Computed values

When a (211)-oriented surface of Co4 Ga3 Ge1 (Im-3m, no. 229) is calculated with r2SCAN, the work function is 4.60 eV.